Simulation summary

In–O bond cleavage in InCl₂(H₂O)-OIn(OH)₂(H₂O) (a cluster model of In₂O₃) by H₃PO₄ in aqueous solution (3 further explicit waters, etchant at 1 mol/L, a path on which the metal first binds the new group) was studied in PBE0-D3(BJ)/SMD//B3LYP-D4 (remark: this method missed its lab check; includes the metal's uptake of water; the metal may hold too few waters; forms with a further bridge, which can be much lower, were left out), where its Gibbs free energy of the reactant complex relative to the separated reactants at 25 °C equals -50.6 kJ/mol, its free energy at 25 °C of the intermediate with the bond unbroken and a new non-aqua ligand on the metal centre, relative to the isolated reactants equals -77.8 kJ/mol, its ΔG‡ of the second TS (In–O scission with H transfer, 25 °C) measured from the separated reactants equals -54.5 kJ/mol and its relative free energy of the product complex (PC) at 25 °C, with the sum of the isolated reactants set to zero equals -66.9 kJ/mol. the aqueous cleavage of the Ge-Ge bond of Ge(OGeH3)2(GeH3)-GeH3 (a cluster model of germanium under its native oxide) by F⁻ (3 further explicit waters, etchant at 1 mol/L, direct path with no adduct) was studied in ωB97M-V/C-PCM//B3LYP-D4 (remark: this method missed its lab check), where its Gibbs free energy of the reactant complex relative to the separated reactants at 25 °C equals 42.8 kJ/mol, its ΔG_INT1 vs. separate reactants (broken bond, new group on the central atom, 25 °C) equals 97.4 kJ/mol, its ΔG(IM2) relative to isolated reactants (bond cleaved, new group on central atom, T = 25 °C) equals 93.2 kJ/mol, its G(TS3, H transfer) − G(isolated reactants) at 25 °C equals 98.9 kJ/mol and its relative free energy of the product complex (PC) at 25 °C, with the sum of the isolated reactants set to zero equals 12.5 kJ/mol. the aluminum silicate model compound SiF₃-OAl(OH)₂(H₂O) undergoing Si–O cleavage by H₃PO₄ in aqueous medium (3 further explicit waters, etchant at 1 mol/L, associative path) was studied in PBE0-D3(BJ)/SMD//B3LYP-D4 (remark: this method missed its lab check; includes the metal's uptake of water; the metal may hold too few waters; forms with a further bridge, which can be much lower, were left out), where its Gibbs free energy of the reactant complex relative to the separated reactants at 25 °C equals -20.4 kJ/mol, its ΔG_TS1 referenced to the separate reactants (Si–O bond making and H transfer, T = 25 °C) equals 9.0 kJ/mol, its ΔG(INT1, adduct) at 25 °C relative to separated reactants equals -21.9 kJ/mol, its Gibbs free energy change from the isolated reactants to the second transition state (involving 2 H transfers) at 25 °C equals 10.9 kJ/mol, its Gibbs energy ΔG of the 2nd intermediate (addition complex) relative to the infinitely separated reactants at 25 °C equals -1.0 kJ/mol and its free-energy change at 25 °C on going from the isolated reactants to the third transition state (formation of the Si-O bond) equals 6.7 kJ/mol. oxidation by aqueous HO₂⁻ of the Si–H bond in silicon modeled as a SiH(SiH₃)₂–H cluster (4 further explicit waters, etchant at 1 mol/L, multistep oxidation) was studied in ωB97M-V/C-PCM//B3LYP-D4 (remark: this method missed its lab check), where its Gibbs free energy of the reactant complex relative to the separated reactants at 25 °C equals 23.9 kJ/mol, its ΔG‡(TS1) vs. separated reactants (Si–O formation, 25 °C) equals 26.2 kJ/mol, its Gibbs free energy of the intermediate (adduct) relative to the separated reactants at 25 °C equals 15.4 kJ/mol, its Gibbs free energy of TS2 (H–O bond formation, Si–H and O–O bond cleavage) relative to the separated reactants at 25 °C equals 76.6 kJ/mol and its relative free energy of the product complex (PC) at 25 °C, with the sum of the isolated reactants set to zero equals -413.1 kJ/mol. HF₂⁻-mediated Ge–O cleavage of Ge(OH)₃-OSiH₃, a cluster model of oxidized SiGe, in aqueous solution (no further explicit waters, etchant at 1 mol/L, associative path) was studied in PBE0-D3(BJ)/SMD//B3LYP-D4 (remark: this method missed its lab check; with so few waters the separated reactants lie too high, so the etchant seems too reactive), where its Gibbs free energy of the reactant complex relative to the separated reactants at 25 °C equals -4.9 kJ/mol, its ΔG‡(TS1) vs. separated reactants (Ge–F formation, 25 °C) equals 8.0 kJ/mol, its Gibbs free energy of the intermediate (adduct) relative to the separated reactants at 25 °C equals 0.3 kJ/mol, its ΔG‡ of the second TS (Ge–O scission with H transfer, 25 °C) measured from the separated reactants equals 26.0 kJ/mol and its relative free energy of the product complex (PC) at 25 °C, with the sum of the isolated reactants set to zero equals -17.8 kJ/mol. Within ωB97M-V/C-PCM//B3LYP-D4, Cd(OH)(H₂O)₂–SeH + H₃O⁺(aq) (Cd–Se acid hydrolysis, CdSe cluster model) (3 further explicit waters, etchant at 1 mol/L, hydrolysis) (remark: this method missed its lab check; includes the metal's uptake of water; the metal may hold too few waters) is found to have a Gibbs free energy of the reactant complex relative to the separated reactants at 25 °C of -72.3 kJ/mol and a relative free energy of the product complex (PC) at 25 °C, with the sum of the isolated reactants set to zero of -19.2 kJ/mol. Si-Si scission by HF(aq) (Si model cluster: SiF₃-SiH₂OH) (3 further explicit waters, etchant at 1 mol/L, associative path) was studied in DLPNO-CCSD(T)/CBS//B3LYP-D4 plus ωB97M-V/SMD solvation (remark: this method missed its lab check), where its Gibbs free energy of the reactant complex relative to the separated reactants at 25 °C equals 26.0 kJ/mol, its Gibbs energy of the first transition state relative to the separated reactants (Si-F forms, Si-O forms and H transfer, 25 °C) equals 65.7 kJ/mol, its Gibbs free energy of the intermediate (adduct) relative to the separated reactants at 25 °C equals 46.4 kJ/mol, its G(TS2) − G(separated reactants) for Si–Si breaking with 3 H transfers at 25 °C equals 96.8 kJ/mol and its relative free energy of the product complex (PC) at 25 °C, with the sum of the isolated reactants set to zero equals -114.6 kJ/mol. Within ωB97M-V/SMD//B3LYP-D4, F⁻-assisted Ge–Si bond oxidation by H₂O₂ in water for the GeH(OH)₂-SiH₃ cluster model of SiGe (3 further explicit waters, etchant at 1 mol/L, its parts already together, multistep oxidation) (remark: this method missed its lab check) is found to have a Gibbs free energy of the reactant complex relative to the separated reactants at 25 °C of 13.7 kJ/mol, a ΔG‡(TS1) vs. separated reactants (Si–F formation, 25 °C) of 63.6 kJ/mol, a ΔG(IM1) vs. separated reactants (bond intact, 25 °C) of 9.4 kJ/mol, a G(INT2) − G(separated reactants) at 25 °C (bond cleaved, no new bond in its place) of 16.9 kJ/mol, a Gibbs free energy of INT3 relative to separated reactants (bond broken, nothing in its place, 25 °C) of -4.7 kJ/mol and a Gibbs energy of the fourth intermediate relative to the separated reactants (with the bond broken and nothing in its place, 25 °C) of 34.2 kJ/mol. Within ωB97M-V/C-PCM//B3LYP-D4, the oxidation of the Si-Si bond in the silicon cluster model Si(SiH₃)(OH)₂-SiH₃ by HOCl in aqueous solution (3 further explicit waters, etchant at 1 mol/L, one-step oxidation) (remark: this method missed its lab check) is found to have a Gibbs free energy of the reactant complex relative to the separated reactants at 25 °C of 22.2 kJ/mol, a Gibbs energy of the transition state relative to the separated reactants (2 Si-O bonds form, Si-Si breaks, O-Cl breaks and 2 H transfers, 25 °C) of 84.1 kJ/mol and a relative free energy of the product complex (PC) at 25 °C, with the sum of the isolated reactants set to zero of -464.0 kJ/mol. the reaction [Al(OH)₃–NH₂]⁻(aq) + HF(aq) (Al–N cleavage, cluster model of AlN in alkali) (3 further explicit waters, etchant at 1 mol/L, a path on which the metal first binds the new group) was studied in ωB97M-V/SMD//B3LYP-D4 (remark: this method missed its lab check; includes the metal's uptake of water; the metal may hold too few waters), where its Gibbs free energy of the reactant complex relative to the separated reactants at 25 °C equals -72.6 kJ/mol. Si–Si bond oxidation in SiH₂F-SiH₃ (Si cluster model) by aqueous ClO⁻ (3 further explicit waters, etchant at 1 mol/L, multistep oxidation) was studied in LC-ωPBE-D3(BJ)/SMD//B3LYP-D4 (remark: this method missed its lab check), where its Gibbs free energy of the reactant complex relative to the separated reactants at 25 °C equals 38.5 kJ/mol, its Gibbs free energy of the intermediate (adduct) relative to the separated reactants at 25 °C equals -2.1 kJ/mol, its Gibbs energy of the second transition state relative to the separated reactants (Si-O forms, Si-Si breaks and O-Cl breaks, 25 °C) equals 49.1 kJ/mol and its relative free energy of the product complex (PC) at 25 °C, with the sum of the isolated reactants set to zero equals -477.3 kJ/mol. Si–N bond cleavage in the silicon nitride cluster model Si(NH₂)₂(OH)-NH₂ by two HF molecules in aqueous solution (3 further explicit waters, etchant at 1 mol/L, its parts already together, associative path) was studied in DLPNO-CCSD(T)/CBS//B3LYP-D4 plus ωB97M-V/SMD solvation (remark: this method missed its lab check), where its Gibbs free energy of the reactant complex relative to the separated reactants at 25 °C equals -6.7 kJ/mol, its ΔG‡(TS1) vs. separated reactants (Si–F formation, 25 °C) equals 9.0 kJ/mol, its ΔG(INT1, adduct) at 25 °C relative to separated reactants equals -53.7 kJ/mol, its Gibbs energy ΔG of transition state 2 (transfer of hydrogen) relative to the infinitely separated reactants at 25 °C equals -45.9 kJ/mol, its Gibbs energy ΔG of the 2nd intermediate (addition complex) relative to the infinitely separated reactants at 25 °C equals -101.0 kJ/mol and its G_rel of the 3rd TS (Si-N bond-breaking step, T = 25 °C, zero at isolated reactants) equals -49.0 kJ/mol. the aqueous-phase Si-O bond breaking of the silylated oxide or low-k film cluster model Si(CH₂CH₂CF₃)(CH₃)₂-OSiH₃ by F⁻ (3 further explicit waters, etchant at 1 mol/L, associative path) was studied in ωB97M-V/SMD//B3LYP-D4 (remark: this method missed its lab check), where its Gibbs free energy of the reactant complex relative to the separated reactants at 25 °C equals 37.2 kJ/mol, its ΔG‡(TS1) vs. separated reactants (Si–F formation, 25 °C) equals 85.1 kJ/mol, its Gibbs free energy of the intermediate (adduct) relative to the separated reactants at 25 °C equals 75.5 kJ/mol, its Gibbs free energy change ΔG on going from the separated reactants to the second TS (Si–O scission) at 25 °C equals 80.7 kJ/mol and its relative free energy of the product complex (PC) at 25 °C, with the sum of the isolated reactants set to zero equals 56.6 kJ/mol. the reaction of Si(OH)₂F-OH with HF and H₃PO₄ in water that cleaves its Si-O bond (3 further explicit waters, etchant at 1 mol/L, its parts already together, associative path) was studied in LC-ωPBE-D3(BJ)/SMD//B3LYP-D4 (remark: this method missed its lab check), where its Gibbs free energy of the reactant complex relative to the separated reactants at 25 °C equals 25.2 kJ/mol, its ΔG_TS1 referenced to the separate reactants (Si–F bond making and H transfer, T = 25 °C) equals 46.1 kJ/mol, its ΔG(INT1, adduct) at 25 °C relative to separated reactants equals 13.6 kJ/mol, its Gibbs energy ΔG of the 2nd intermediate (addition complex) relative to the infinitely separated reactants at 25 °C equals 27.0 kJ/mol, its free energy of adduct intermediate IM3 with respect to the isolated reactants at 25 °C equals 16.9 kJ/mol and its G_rel of the 3rd TS (Si-O bond-breaking step, T = 25 °C, zero at isolated reactants) equals 31.2 kJ/mol. Within ωB97M-V/SMD//B3LYP-D4, OH⁻-mediated Ge–Si bond scission in the SiGe model cluster Ge(OH)F₂-SiH₃ in water (3 further explicit waters, etchant at 1 mol/L, associative path) (remark: this method missed its lab check) is found to have a Gibbs free energy of the reactant complex relative to the separated reactants at 25 °C of -8.4 kJ/mol, a ΔG_TS1 referenced to the separate reactants (Ge–O bond making and H transfer, T = 25 °C) of 11.8 kJ/mol, a Gibbs free energy of the intermediate (adduct) relative to the separated reactants at 25 °C of -55.2 kJ/mol, a ΔG‡ of the second TS (Ge–Si scission with H transfer, 25 °C) measured from the separated reactants of 96.2 kJ/mol and a relative free energy of the product complex (PC) at 25 °C, with the sum of the isolated reactants set to zero of -87.0 kJ/mol. Within PBE0-D3(BJ)/SMD//B3LYP-D4, the aqueous cleavage of the Sn-O bond of Sn(CH3)(OH)2-OSn(OH)2CH3 (a cluster model of a tin-oxo resist) by water (helped by NH3) (3 further explicit waters, etchant at 1 mol/L, hydrolysis) (remark: this method missed its lab check; includes the metal's uptake of water; the metal may hold too few waters; forms with a further bridge, which can be much lower, were left out) is found to have a Gibbs free energy of the reactant complex relative to the separated reactants at 25 °C of -30.2 kJ/mol, an activation free energy ΔG‡ for breaking the Sn-O bond at 25 °C (referenced to infinitely separated reactants) of 8.0 kJ/mol and a relative free energy of the product complex (PC) at 25 °C, with the sum of the isolated reactants set to zero of -14.7 kJ/mol. Within PBE0-D3(BJ)/SMD//B3LYP-D4, HF + H₃PO₄ attack on the Si-O bond of the borosilicate glass cluster Si(OH)₃-OB(OH)₂, aqueous phase (3 further explicit waters, etchant at 1 mol/L, its parts already together, associative path) (remark: this method missed its lab check) is found to have a Gibbs free energy of the reactant complex relative to the separated reactants at 25 °C of 13.0 kJ/mol, a Gibbs activation energy ΔG‡ of TS1 measured from the separate reactants (2 H transfers with formation of the Si-F bond, 25 °C) of 63.7 kJ/mol, a ΔG(INT1, adduct) at 25 °C relative to separated reactants of 19.8 kJ/mol, a Gibbs energy ΔG of transition state 2 (transfer of hydrogen) relative to the infinitely separated reactants at 25 °C of 27.6 kJ/mol, a Gibbs energy ΔG of the 2nd intermediate (addition complex) relative to the infinitely separated reactants at 25 °C of 14.4 kJ/mol and a free energy of adduct intermediate IM3 with respect to the isolated reactants at 25 °C of 18.4 kJ/mol. the rupture of the Ti–O linkage of TiF₃–OSi(OH)₃ (a molecular model of titanium silicate) on reaction with HCl in water (3 further explicit waters, etchant at 1 mol/L, its parts already together, a path on which the metal first binds the new group) was studied in PBE0-D3(BJ)/SMD//B3LYP-D4 (remark: this method missed its lab check; includes the metal's uptake of water; the metal may hold too few waters; forms with a further bridge, which can be much lower, were left out), where its Gibbs free energy of the reactant complex relative to the separated reactants at 25 °C equals -24.9 kJ/mol, its ΔG‡(TS1) vs. separated reactants (Ti–Cl formation, 25 °C) equals 7.6 kJ/mol, its Gibbs free energy of the first intermediate (bond intact, new non-water ligand on the metal) relative to the separated reactants at 25 °C equals -21.5 kJ/mol, its Gibbs energy ΔG of transition state 2 (transfer of hydrogen) relative to the infinitely separated reactants at 25 °C equals -13.5 kJ/mol, its free energy of intermediate 2, with the bond unbroken and a new non-aqua ligand on the metal centre, relative to the isolated reactants at 25 °C equals -17.5 kJ/mol and its relative free energy of the product complex (PC) at 25 °C, with the sum of the isolated reactants set to zero equals -17.5 kJ/mol. Within ωB97M-V/C-PCM//B3LYP-D4, the aqueous cleavage of the Si-O bond of Si(OH)2-O in the ring Si(OH)2O(SiH2O)3 (a cluster model of SiO2) by HF2⁻ with NH4⁺ (3 further explicit waters, etchant at 1 mol/L, its parts already together, associative path) (remark: this method missed its lab check) is found to have a Gibbs free energy of the reactant complex relative to the separated reactants at 25 °C of 19.3 kJ/mol, a ΔG_TS1 referenced to the separate reactants (Si–F bond making and H transfer, T = 25 °C) of 44.9 kJ/mol, a ΔG(INT1, adduct) at 25 °C relative to separated reactants of 28.4 kJ/mol, a Gibbs energy ΔG of the 2nd intermediate (addition complex) relative to the infinitely separated reactants at 25 °C of 42.1 kJ/mol, a G_rel of the 3rd TS (Si-O bond-breaking step, T = 25 °C, zero at isolated reactants) of 43.8 kJ/mol and a relative free energy of the product complex (PC) at 25 °C, with the sum of the isolated reactants set to zero of 21.9 kJ/mol. Within r2SCAN-D4/SMD//B3LYP-D4, Si-Si scission by NH₃(aq) (Si model cluster: Si(SiH₃)₂(OH)-SiH₃) (3 further explicit waters, etchant at 1 mol/L, associative path) (remark: this method missed its lab check) is found to have a Gibbs free energy of the reactant complex relative to the separated reactants at 25 °C of 7.0 kJ/mol, a ΔG(INT1, adduct) at 25 °C relative to separated reactants of 56.4 kJ/mol, a ΔG(IM2) relative to isolated reactants (bond cleaved, new group on central atom, T = 25 °C) of 106.6 kJ/mol, a G(TS3, H transfer) − G(isolated reactants) at 25 °C of 98.5 kJ/mol and a relative free energy of the product complex (PC) at 25 °C, with the sum of the isolated reactants set to zero of -22.8 kJ/mol. Within PBE0-D3(BJ)/SMD//B3LYP-D4, the aqueous cleavage of the Si-Ge bond of SiH2(GeH3)-GeH3 (a cluster model of SiGe) by F⁻ with NH4⁺ (3 further explicit waters, etchant at 1 mol/L, its parts already together, associative path) (remark: this method missed its lab check) is found to have a Gibbs free energy of the reactant complex relative to the separated reactants at 25 °C of 24.0 kJ/mol, a ΔG‡(TS1) vs. separated reactants (Si–F formation, 25 °C) of 71.1 kJ/mol, a ΔG(INT1, adduct) at 25 °C relative to separated reactants of 53.0 kJ/mol, a ΔG(IM2) relative to isolated reactants (bond cleaved, new group on central atom, T = 25 °C) of 78.9 kJ/mol, a G(Int3) − G(separated reactants) at 25 °C (Int3: bond cleaved, new group on the centre) of 85.9 kJ/mol and a Gibbs free energy of the fourth transition state (H transfer) relative to the separated reactants at 25 °C of 95.9 kJ/mol. Within ωB97M-V/SMD//B3LYP-D4, the aqueous cleavage of the Si-C bond of SiF3-C≡CH (a cluster model of a low-k film, as made or after a plasma) by OH⁻ (3 further explicit waters, etchant at 1 mol/L, associative path) (remark: this method missed its lab check) is found to have a Gibbs free energy of the reactant complex relative to the separated reactants at 25 °C of 28.1 kJ/mol, a ΔG(INT1, adduct) at 25 °C relative to separated reactants of -89.2 kJ/mol, a Gibbs energy of the second transition state relative to the separated reactants (Si-C breaks, 25 °C) of -5.1 kJ/mol, a ΔG(IM2) relative to isolated reactants (bond cleaved, new group on central atom, T = 25 °C) of -16.4 kJ/mol and a relative free energy of the product complex (PC) at 25 °C, with the sum of the isolated reactants set to zero of -145.2 kJ/mol. acetic acid-induced Sn–O scission in Sn(OH)₃-OSn(OH)₃ (a cluster mimicking SnO₂) in aqueous medium (3 further explicit waters, etchant at 1 mol/L, a path on which the metal first binds the new group) was studied in PBE0-D3(BJ)/SMD//B3LYP-D4 (remark: this method missed its lab check; includes the metal's uptake of water; the metal may hold too few waters; forms with a further bridge, which can be much lower, were left out), where its Gibbs free energy of the reactant complex relative to the separated reactants at 25 °C equals -69.4 kJ/mol, its ΔG‡(TS1) vs. separated reactants (Sn–O formation, 25 °C) equals -46.5 kJ/mol, its free energy at 25 °C of the intermediate with the bond unbroken and a new non-aqua ligand on the metal centre, relative to the isolated reactants equals -89.7 kJ/mol, its ΔG‡ of the second TS (Sn–O scission with H transfer, 25 °C) measured from the separated reactants equals -47.7 kJ/mol and its relative free energy of the product complex (PC) at 25 °C, with the sum of the isolated reactants set to zero equals -77.1 kJ/mol. HF₂⁻-mediated Ge–O bond scission in the GeO model cluster Ge(OH)-OGeOH in water (3 further explicit waters, etchant at 1 mol/L, associative path) was studied in PBE0-D3(BJ)/SMD//B3LYP-D4 (remark: this method missed its lab check), where its Gibbs free energy of the reactant complex relative to the separated reactants at 25 °C equals 25.3 kJ/mol, its ΔG(INT1, adduct) at 25 °C relative to separated reactants equals -17.2 kJ/mol, its Gibbs energy ΔG of transition state 2 (transfer of hydrogen) relative to the infinitely separated reactants at 25 °C equals -9.6 kJ/mol, its Gibbs energy ΔG of the 2nd intermediate (addition complex) relative to the infinitely separated reactants at 25 °C equals -15.8 kJ/mol, its Gibbs energy of the third transition state relative to the separated reactants (2 Ge-O bonds form and Ge-O breaks, 25 °C) equals 32.0 kJ/mol and its relative free energy of the product complex (PC) at 25 °C, with the sum of the isolated reactants set to zero equals -39.6 kJ/mol.